First-principles data

Within PBEsol (partly with r2SCAN force constants) + T-matrix and Boltzmann transport, In on Ge's site in zinc-blende GeSi in F-43m (ordered model, charge -1, no free-carrier scattering, 1e20 defects/cm³) (remark: the same calculation in r2SCAN missed its lab check on dopants that give free carriers; the real, disordered material conducts heat much less well) is found to have a lattice thermal conductivity at 300 K (with only the defect's mass change) of 77.3 W/(m K) and a lattice thermal conductivity at 300 K (with only the defect's force-constant change) of 76.8 W/(m K).